tetragonal V2MnRu3 (space group No. 123) by r²SCAN (remark: not the ground state; without LO-TO splitting) → highest Γ-point phonon frequency 309 cm^-1